Formula & Space group & System & Theory & Remark & Result \\
\hline
La3B2N4 & Immm & (101) slab & r2SCAN+rVV10 & - & surface energy 1.54 J/m2 \\
CuMnVO4 & Cmcm & - & r2SCAN meta-GGA & - & shear modulus 42 GPa; Young's modulus 114 GPa \\
CaYAl4 & F-43m & (111) slab & r2SCAN meta-GGA & - & surface energy 1.07 J/m2 \\
Ag8Cd3Sn4VSe12S4 & Cm & - & r2SCAN+rVV10 & - & bulk modulus 53 GPa \\
Nd3ZnN & Pnma & (010) slab & r2SCAN meta-GGA & - & adsorption energy of whole H2 in r2SCAN -0.24 eV \\
Pr3Ni4Ga4 & I-43m & - & r2SCAN meta-GGA & 4f moments left out & net magnetic moment 0.13 μB/atom \\
Nb8Mn & I4/mmm & - & r2SCAN meta-GGA & - & volume 17.5 Å³/atom \\
Mg13In3 & P-6m2 & - & r2SCAN meta-GGA & - & net magnetic moment 0.00 μB/atom \\